Calculations on C2H5 adsorbed on Ru(0001) precovered with 2.9 tmm per nm² (1.02 nm² cell, tmm: trimethylenemethane) with rev-vdW-DF2 yield a shortest C–Ru bond length between adsorbate and surface of 2.19 angstrom, a shortest H–Ru bond length between adsorbate and surface of 1.96 angstrom, a maximum C-H bond length within the adsorbate of 1.16 angstrom and an intramolecular C–C bond length of the adsorbed species of 1.53 angstrom.